Simulation summary

crystal & system & theory & remark & solute binding energy relative to an interstitial site in bulk Cu, negative if bound [eV] \\
\hline
O impurity at the Σ7 (321)[-111] symmetric tilt grain boundary of face-centered cubic Cu & substitutional at the most compressed Cu site, one solute per 0.96 nm² & DFT (r2SCAN) & this method missed its lab check & -0.79 \\